Formula  Space group  Case  Theory  Remark  Result
amorphous Si<sub>2</sub>N<sub>2</sub>O surface (NH<sub>2</sub>: 1.7 nm⁻², OH: 3.4 nm⁻², NH: 3.4 nm⁻²) with adsorbed CF<sub>3</sub>COOH  -  coverage 0.85 per nm², reacted: 1 of its O on 1 Si, 1 of its C on 1 N, inserted into a surface bond, and in the surface 1 Si-N bond opened  ωB97M-V//r2SCAN+rVV10  not checked against measurements; one small patch, and a learned potential made the glass; the surface is metastable, as it has a lower form; other products may be lower  reactive adsorption energy from the gas (negative if exothermic) -1.42 eV
Al adsorbed on free-standing single-layer 2H-MoS<sub>2</sub>  -  -  dielectric-dependent range-separated hybrid r2SCAN  -  most stable charge with Fermi level in mid gap 1 e; highest stable charge 1 e; lowest stable charge 0.00 e
beta-Ga<sub>2</sub>O<sub>3</sub>  -  O self-interstitial adjacent to the O self-interstitial, charge -1, spin 1/2, about Ci symmetry, nucleus: O with 4 Ga at 1.98 to 2.13 Å, 2.34 Å from the atom with the most spin, mean of 2 alike  hybrid DFT (HSE06)  this charge is never the stable one  principal ¹⁷O hyperfine value (smallest in size) -9.43 MHz; principal ¹⁷O hyperfine value (middle in size) -9.57 MHz; principal ¹⁷O hyperfine value (largest in size) -29.3 MHz; core-polarization part of the isotropic ¹⁷O hyperfine coupling 5.09 MHz
benzene adsorbed on hydroxylated monoclinic HfO2(-111), with 2.3 terminal OH and 2.3 bridging OH per nm²  -  molecular adsorption, coverage 0.76 nm⁻²  rev-vdW-DF2//r2SCAN+rVV10  not checked against measurements  adsorption energy (negative if bound) -0.53 eV
single K adatom on a free-standing pristine 1H-NbS<sub>2</sub> monolayer  -  adatom binding site, substrate supercell of 48 atoms  rev-vdW-DF2  -  work function (on the atom's side) 4.73 eV
hcp Co  P63/mmc  Nb on Co's site next to a vacancy of Co, in the lowest form on its migration path  RPBE  a rival form or path lies close; this method missed its lab check  lowest principal value of the elastic dipole (positive if it expands the crystal) -0.1 eV; middle principal value of the elastic dipole (positive if it expands the crystal) 1.9 eV; highest principal value of the elastic dipole (positive if it expands the crystal) 6.0 eV
BPSG with an atomic ratio B:P:Si = 3:2:14 (modeled as Si<sub>28</sub>B<sub>6</sub>P<sub>4</sub>O<sub>75</sub>)  -  one H2 molecule, deepest energy well in a single cell, centered 3.09 Å from the closest atom of the undisturbed matrix, with a closest contact of 2.74 Å between H and O  rev-vdW-DF2 on r2SCAN+rVV10 geometries  not checked against measurements; the glass is a bond-switching model  solution energy (from the free gas, negative if bound) -0.14 eV
wet chemical oxidation of the Si-Si bond in silicon (cluster model SiH(SiH<sub>3</sub>)F-SiH<sub>3</sub>) by aqueous HO<sub>2</sub>⁻  -  multistep oxidation in 1 M etchant with 3 extra explicit solvent waters  r2SCAN-D4/SMD//B3LYP-D4  this method missed its lab check; the change with temperature is unreliable; rough, as its top isn't a saddle  log10 of the Eyring rate per bond in s⁻¹ (80 °C, 1 mol/L of etchant) 8.3
gas-phase negative ion formation via e⁻ + TaCl<sub>4</sub>(OH) → TaCl<sub>3</sub>(OH) + Cl⁻  -  -  r2SCAN-D4//ωB97X-D3(BJ)  not checked against measurements  thermochemical threshold energy at 0 K 0.40 eV
H-covered Ru(0001) (θ = 1 ML, fcc sites)  -  C atom (in CH4, which has no bond to the surface; bonded to 4 H) of reacted AlMe2(OiPr) (split into C4H10AlO (on Ru) and CH4 (with H from the slab, with no bond to the surface)), θ = 0.99 nm⁻²  r2SCAN ΔSCF on r2SCAN+rVV10 geometries  not checked against measurements; other products may be lower  initial-state part of the C 1s shift (relative to C bonded to 3 H and Al in gaseous AlMe2(OiPr), after adding the adsorbate-free surface's work function) 0.91 eV
wz-AlN:Li,Ta with 4.17% Li and 4.17% Ta as percentages of all cation sites  -  fully relaxed, single Al<sub>44</sub>Li<sub>2</sub>Ta<sub>2</sub>N<sub>48</sub> SQS  hybrid DFT (HSE06)  this method missed its lab check  computed band gap (counting any defect levels) 3.78 eV
gaseous CoH(CO)4  -  name: tetracarbonylhydridocobalt  ωB97X-D3(BJ)  -  zero-point energy 1.135 eV